Computed values

## Ti5MoPt2 (I4/mmm)
r2SCAN results
states at Fermi level with spin-orbit coupling: 0.62 per eV per atom

## MnRhPtCu (Pmmm)
r2SCAN results
states at Fermi level with spin-orbit coupling: 0.69 per eV per atom
cohesive energy with spin-orbit coupling: 4.71 eV/atom

## Pt2Au3 (R-3m)
r2SCAN results
states at Fermi level with spin-orbit coupling: 0.46 per eV per atom

## NiPd₃Te₈ (C2/m)
r2SCAN+rVV10 results
states at Fermi level with spin-orbit coupling: 0.48 per eV per atom

## NH₄Te₂ (I-42m)
r2SCAN+rVV10 results
states at Fermi level with spin-orbit coupling: 0.13 per eV per atom

## Co6Sn2B (Fm-3m)
r2SCAN results
states at Fermi level with spin-orbit coupling: 0.62 per eV per atom

## Mg₅RhPt₄ (P4/mmm)
r2SCAN results
states at Fermi level with spin-orbit coupling: 0.30 per eV per atom
cohesive energy with spin-orbit coupling: 4.23 eV/atom

## HfRh₅Zn₄ (P4/mmm)
r2SCAN results
states at Fermi level with spin-orbit coupling: 0.37 per eV per atom
cohesive energy with spin-orbit coupling: 4.41 eV/atom

## Sc₄AlSnN₂ (P-6m2)
r2SCAN results
states at Fermi level with spin-orbit coupling: 0.43 per eV per atom

## Y2Ni2Pt5Zn (P4/mbm)
r2SCAN results
states at Fermi level with spin-orbit coupling: 0.58 per eV per atom
cohesive energy with spin-orbit coupling: 5.26 eV/atom

## Ba₄GdPt₃O₁₂ (C2/m)
r2SCAN results
states at Fermi level with spin-orbit coupling: 0.42 per eV per atom

## Ba₄AgAu₂ (Pnma)
r2SCAN results
states at Fermi level with spin-orbit coupling: 0.62 per eV per atom

## KTe2I8 (C2/m)
r2SCAN+rVV10 results
states at Fermi level with spin-orbit coupling: 0.10 per eV per atom

## BaPdSbO6 (P312)
r2SCAN results
states at Fermi level with spin-orbit coupling: 0.46 per eV per atom

## YHfGa₃ (Cmcm)
r2SCAN results
states at Fermi level with spin-orbit coupling: 0.37 per eV per atom

## LaAu₁₀Bi (Pmmm)
r2SCAN results
states at Fermi level with spin-orbit coupling: 0.41 per eV per atom

## CuTa₂S₆ (C2/m)
r2SCAN+rVV10 results
states at Fermi level with spin-orbit coupling: 0.37 per eV per atom
cohesive energy with spin-orbit coupling: 5.11 eV/atom

## Ir₂VAl (P4/mmm)
r2SCAN results
states at Fermi level with spin-orbit coupling: 0.39 per eV per atom
cohesive energy with spin-orbit coupling: 6.05 eV/atom

## Y₂Ir₂Ge (C2/c)
r2SCAN results
states at Fermi level with spin-orbit coupling: 0.62 per eV per atom

## ordered Hf₀.₅Zr₀.₅Cu₃ (R-3)
r2SCAN results
states at Fermi level with spin-orbit coupling: 0.68 per eV per atom
cohesive energy with spin-orbit coupling: 4.47 eV/atom

## Sr2Ir5Ge4 (Fmmm)
r2SCAN results
states at Fermi level with spin-orbit coupling: 0.38 per eV per atom

## Sr4SbAsN (Cmcm)
r2SCAN+rVV10 results
states at Fermi level with spin-orbit coupling: 0.50 per eV per atom

## HfTa₂Ga₂ (P4/mbm)
r2SCAN results
states at Fermi level with spin-orbit coupling: 0.52 per eV per atom

## Hf2Ni4ZnIn (P-3m1)
r2SCAN results
states at Fermi level with spin-orbit coupling: 0.69 per eV per atom

## Sc₂IrPd₃Ge₄ (P-4m2)
r2SCAN results
states at Fermi level with spin-orbit coupling: 0.49 per eV per atom

## TaZn5 (Cmmm)
r2SCAN results
states at Fermi level with spin-orbit coupling: 0.30 per eV per atom
cohesive energy with spin-orbit coupling: 2.50 eV/atom

## Ag₄Au₄Bi (I4/mmm)
r2SCAN results
states at Fermi level with spin-orbit coupling: 0.31 per eV per atom

## Cs₂NaMnI₆ (P-3m1)
r2SCAN+U+rVV10 results
states at Fermi level with spin-orbit coupling: 0.27 per eV per atom

## NaAuGeTe3 (P21/m)
r2SCAN+rVV10 results
states at Fermi level with spin-orbit coupling: 0.19 per eV per atom

## Ba5Pt2GaO11 (Pnma)
r2SCAN results
states at Fermi level with spin-orbit coupling: 0.36 per eV per atom

## Ba₄GeI₃ (P2/c)
r2SCAN+rVV10 results
states at Fermi level with spin-orbit coupling: 0.35 per eV per atom

## CoIF₂ (C2/m)
r2SCAN+U+rVV10 results
states at Fermi level with spin-orbit coupling: 0.15 per eV per atom